Computed values

low-density amorphous InGaZnO4 (5.53 g/cm³), O atom (bonded to 1 Ga and 3 Zn at 1.87 to 2.07 Å), defect-free, quenched sample 7; r2SCAN with semicore states (remark: such values missed their lab check; a learned potential made the glass); ¹⁷O quadrupole coupling constant (C_Q): -2.93 MHz